Calculated properties

formula & theory & ideal work of separation (W$_{sep}$) [J m-2] & minimum distance across the interface d$_{min}$ [angstrom] & work function difference (WC minus TiAl$_{3}$) [eV] \\
\hline
P-6m2 WC(11-20) on I4/mmm TiAl3(112) & r2SCAN+rVV10 & 4.42 & 2.08 & 0.60 \\